DFT results

Formula	Symmetry	System	Method	Remark	Result	lab value
CsNaSb6Th5	#160	-	r2SCAN+rVV10	-	net moment 0.0 μB/atom	-
GaLi2Pt(331) slab	#216	-	r²SCAN	-	surface energy 1.0 J/m2	-
Ge5N12Ti16(0001) slab	#187	-	r²SCAN	on (0001), next to Ge	barrier to splitting adsorbed H2O in r2SCAN 0.41 eV; barrier to splitting gaseous H2O in r2SCAN 0.30 eV; energy of H2O's fragments side by side in r2SCAN -0.57 eV; transition-state energy for splitting H2O in r2SCAN 0.3 eV	-
delta-gallium oxide	-	-	HSE06	-	calculated least direct gap 4.44 eV	Ga2O3 (β, C2/m): smallest direct gap 4.9 eV (ARPES)
Lu2TiTa2Si4	P21	-	r²SCAN	-	shear modulus 103 GPa; Young's modulus 253 GPa	-
H31I8LiN8O32	#1	-	HSE06+D3	-	net moment 0.0 μB/atom	-
B4N2O3(2-1-12) slab	#157	-	r²SCAN	may be polar	surface energy 1.6 J/m2	-
TiTaSi2	P21/m	(210) surface	r²SCAN	-	adsorption energy of whole N2 in r2SCAN -0.67 eV	-
ordered Hg0.75Cd0.25SnB2O6(10-11) slab	#148	-	r2SCAN+rVV10	about 1.4 eV less on a face of like energy	semilocal ionisation energy 7.66 eV; semilocal electron affinity 5.08 eV	-
CuN3Si2	#36	-	r²SCAN	-	calculated least direct gap 2.32 eV	-
Ba9Ge8MnSn9	#160	-	r²SCAN	the magnetic order is undecided	largest atomic moment 4.21 μB; magnetisation 0.07 T; lead of parallel spins over the best other order -3 meV per magnetic atom	-
Ag2CdSnSe2S2	P21	(110) surface	r2SCAN+rVV10	-	surface energy 0.4 J/m2	-